- LaSc2Ga2 in I4/mmm, neutral Sc vacancy, 25-atom cell, from the pure elements: hybrid DFT (HSE06) (remark: doubtful: it includes the strain energy of another functional's geometry) formation energy 2.09 eV
- Fe1 S6 Ti3 in P-31c, Fe_i[0] defect, 40-atom cell, from the pure elements: DFT (r2SCAN) formation energy 0.36 eV
- Ir1 Na1 O6 Pb2 in R3, V_Na[0] defect, 40-atom cell, from the pure elements: hybrid DFT (HSE06) (remark: doubtful: it includes the strain energy of another functional's geometry) formation energy 3.54 eV
- Br6 In1 Na1 Sr2 in R3, V_Sr[0] defect (site 1 of 2), 30-atom cell, from the pure elements: DFT (PBEsol) formation energy 4.63 eV
- Al1 Ga2 In1 Se4 in P3m1, Ga_In[0] defect (next to 1 Ga and 3 Se), 48-atom cell, from the pure elements: PBEsol+D3 (remark: doubtful: it includes the strain energy of another functional's geometry) formation energy -0.27 eV
- Ba3CaSn2O9 in P-3m1, neutral Ba vacancy (site 2 of 2), 30-atom cell, from the pure elements: DFT (PBEsol) formation energy 9.50 eV
- C1 Ti1 V1 in I-4m2, v_C[0] defect (next to 4 Ti and 2 V), 30-atom cell, from the pure elements: MACE-MPA-0 (machine-learned potential) formation energy 2.33 eV
- Al5 Mg7 Sr1 in Cm, Mg_Al[0] defect (12-fold site), 26-atom cell, from the pure elements: optPBE-vdW (remark: doubtful: it includes the strain energy of another functional's geometry) formation energy 0.08 eV
- PbSn2SSe2 in I4/mmm, neutral Sn vacancy, 30-atom cell, from the pure elements: SCAN+rVV10 (remark: doubtful: it includes the strain energy of another functional's geometry) formation energy 0.57 eV
- Hf3 N8 Si3 in C2, V_N[0] defect (site 3 of 4), 28-atom cell, from the pure elements: BLYP (remark: doubtful: it includes the strain energy of another functional's geometry) formation energy 3.23 eV
- Zr4NbZn5 in P4/mmm, neutral Zn vacancy (site 1 of 3), 40-atom cell, from the pure elements: DFT (PBEsol) formation energy 1.80 eV
- Mg5ZnIn2 in C2/m, neutral Zn-on-Mg antisite (next to 8 Mg and 4 Zn), 32-atom cell, from the pure elements: hybrid DFT (HSE06) (remark: doubtful: it includes the strain energy of another functional's geometry) formation energy -0.13 eV
- vacancy-ordered double perovskite K2TiCl6 in Fm-3m, V_Cl[0] defect, 36-atom cell, from the pure elements: DFT (r2SCAN) formation energy 2.23 eV
- Cd1 Pb2 S3 in P-3m1, V_Cd[0] defect, 24-atom cell, from the pure elements: PET-OMat-S (machine-learned potential) formation energy 2.09 eV
- Mg6La2Si3 in P31m, neutral La vacancy, 66-atom cell, from the pure elements: hybrid DFT (HSE06) (remark: doubtful: it includes the strain energy of another functional's geometry) formation energy 4.02 eV
- Al1 H5 K2 in P4/mmm, V_H[0] defect (2-fold site), 32-atom cell, from the pure elements: r2SCAN+D3(BJ) formation energy 1.43 eV
- Ba1 Co2 O8 P2 in R-3, P_Co[0] defect, 52-atom cell, from the pure elements: r2SCAN+rVV10 (remark: doubtful: it includes the strain energy of another functional's geometry) formation energy 1.54 eV
- Ba2 Ga1 Si3 in Fmmm, Ga_i[0] defect, 24-atom cell, from the pure elements: r2SCAN+SOC formation energy 3.71 eV
- S8 Sn3 Ti1 in R-3m, V_S[0] defect (next to 2 Sn and 1 Ti), 24-atom cell, from the pure elements: DFT-LDA (remark: doubtful: it includes the strain energy of another functional's geometry) formation energy 1.21 eV
- Ba2Ag4Sn3Bi in P-4m2, neutral Bi-on-Ag antisite (site 2 of 3), 30-atom cell, from the pure elements: DFT (r2SCAN) (remark: doubtful) formation energy 0.02 eV
- Ni1 Si1 Zr1 in Imm2, C_i[0] defect, 24-atom cell, from the pure elements: MACE-MPA-0 (machine-learned potential) formation energy 0.77 eV
- Al1 Rh7 in Fm-3m, V_Rh[0] defect (next to 2 Al and 10 Rh), 32-atom cell, Al-rich: DFT (r2SCAN) formation energy 1.67 eV
- As1 S2 Sc3 in Immm, S_i[0] defect, 30-atom cell, from the pure elements: DFT (r2SCAN) formation energy 2.57 eV
- Al4 Cu1 In1 O8 in F-43m, V_O[0] defect (next to 3 Al and 1 Cu), 28-atom cell, from the pure elements: r2SCAN+D4 formation energy 5.43 eV
- B1 Ga2 Ru2 Y1 in P4/mmm, V_Ga[0] defect, 24-atom cell, from the pure elements: WC (remark: doubtful: it includes the strain energy of another functional's geometry) formation energy 2.61 eV
- pyrite-type PdN2 in Pa-3, neutral N interstitial, 48-atom cell, Pd-rich: DFT (PBEsol) formation energy 3.96 eV
- Cd5 S2 Se4 Zn1 in Cm, V_S[0] defect (site 1 of 2), 36-atom cell, from the pure elements: DFT (r2SCAN) formation energy 3.05 eV
- In2PSb in P-3m1, neutral In-on-P antisite (site 2 of 2), 36-atom cell, from the pure elements: PET-OMat-S (machine-learned potential) formation energy 0.37 eV
- Cu3 O12 V4 Y1 in Im-3, v_Cu[0] defect, 40-atom cell, from the pure elements: DFT (r2SCAN) (remark: doubtful) formation energy 0.32 eV
- Ba3Ti2SnO9 in Cmm2, neutral O vacancy (next to 2 Ti), 30-atom cell, from the pure elements: DFT (r2SCAN) formation energy 6.22 eV
- Ge2 Si5 Sn1 in P-42m, Ge_Si[0] defect (next to 4 Si), 32-atom cell, from the pure elements: hybrid DFT (HSE06) (remark: doubtful: it includes the strain energy of another functional's geometry) formation energy 0.00 eV
- Sr2Zn4Ga3Ge in C222, neutral Ga vacancy (4-fold site), 30-atom cell, from the pure elements: r2SCAN+SOC (remark: doubtful: it includes the strain energy of another functional's geometry) formation energy 0.57 eV